Computed values

formula	space group	functional	Debye temperature derived from elastic moduli [K]
Al3GaPSb3	Cm	PET-OMat-S (machine-learned potential)	300.5